Simulation summary

According to r2SCAN+rVV10, the etch step (*O)3SiF + HF(g) + HF(g) → (*O)2SiF2 + *OH + HF(g) (HF breaking the Si-O back bond, with a second HF as the proton's relay) on SiO₂ (amorphous, free surface OH: 1.4 nm⁻²) (1.45 nm² slab cell, reaction at the Si with starting bonds of 1.58 Å to F and 1.62, 1.64 and 1.66 Å to O, of which the 1.66 Å one is cleaved) (remark: this method missed its lab check on barriers; one patch of a glass that a learned potential made; one site of one small amorphous model; the surface is metastable, as it has a lower form) has an ETS (relative to separated reactants) of -0.40 eV and a reverse barrier from the adsorbed products of 1.89 eV.